Simulation summary

WNiSi, (001) film, film thickness ~10 Å, plane indexed on the ordered lattice, Ti replacing the outermost W atoms; r2SCAN meta-GGA; work function 4.13 eV